In₃O₆Sc (R3) | MACE-MPA-0+D3(BJ) (machine-learned potential) | volume: 12.7 Å³ per atom